Within PET-MAD-S 1.6 (machine-learned potential), defect chalcopyrite HgGa2Se4 (I-4) (+2% biaxial strain in the (001) plane) is found to have a strain energy of 2.704 meV atom⁻¹ and an avg. in-plane stress (+ = tension) of 0.814 GPa.

N₂SiZn (P3m1, trigonal) (+1.5% biaxial strain in the (0001) plane) was studied in LAK, where its strain energy equals 5.489 meV atom⁻¹ and its avg. in-plane stress (+ = tension) equals 5.918 GPa.

AgCuO (Cmme, orthorhombic) (+1% uniaxial strain along [001]) was studied in GGA-PBE, where its strain energy equals 0.107 meV atom⁻¹ and its uniaxial tensile stress (negative in compression) equals 0.095 GPa.

ordered Mg₁.₅Zn₀.₅SnO₄ (R3̄m, rhombohedral) (+1.6% uniaxial strain along [0001]) was studied in GGA-PBEsol, where its strain energy equals 1.922 meV atom⁻¹ and its uniaxial tensile stress (negative in compression) equals 3.616 GPa.